DFT results

cyclo[C(C)CHCHCHCHCH]_ad → CHCHCHCHCHCC_ad on the (110) surface of Mo; r²SCAN+rVV10//rev-vdW-DF2 (remark: the same calculation in rev-vdW-DF2 missed its lab check); Ea from the adsorbed reactant: 0.79 eV
Al(CH3)3 adsorbed on Rh(111) precovered with 7.0 CH3 per nm², 1.01 nm² cell; RPBE//rev-vdW-DF2 (remark: the same calculation in rev-vdW-DF2 missed its lab check on clean surfaces; it binds differently on the clean surface); change in E_ads with respect to the pristine surface (positive = less strongly bound): 0.98 eV
low-density amorphous structure of InGaZnO4 at 4.75 grams per cubic centimetre, O atom (bonded to 1 In, 1 Ga and 1 Zn; 3.59 Å from the defect) at an O vacancy holding one H (charge -1; as H on metal; the missing O was bonded to 3 In; nearest metals In at 2.0 Å, In at 2.6 Å, In at 2.9 Å, Zn at 3.1 Å and In at 3.6 Å); r2SCAN meta-GGA (remark: such values missed their lab check; a learned potential made the glass; metals trap two of the electrons, and in HSE06 such forms are almost never as stable as charge +1; the sign means little, as η is near 1); nuclear quadrupole coupling constant C_Q of ¹⁷O: 5.59 MHz; EFG asymmetry parameter η: 0.95
gas-phase ion-pair formation e⁻ + GeH2(NMe2)2 → GeH2(NMe2)⁺ + NMe2⁻ + e⁻; PBE0-D3(BJ)//ωB97X-D3(BJ) (remark: not checked against measurements); thermochemical onset at 0 K: 8.92 eV